Calculated properties

| Compound | Space group | Method | Calculated least direct gap [eV] |
|---|---|---|---|
| tetragonal NbO(PO<sub>4</sub>) | - | r2SCAN meta-GGA | 4.03 |
| LuCuS<sub>2</sub> | No. 156 | r2SCAN meta-GGA | 2.30 |